| Compound | System | Theory | d(N_ads–Rh_surf), shortest [Å] | N–N bond distance in the adsorbate [Å] |
|---|---|---|---|---|
| N2 on NH-precovered Rh(211) (9.4 NH/nm²) | lateral cell area: 1.07 nm² | rev-vdW-DF2 | 1.94 | 1.12 |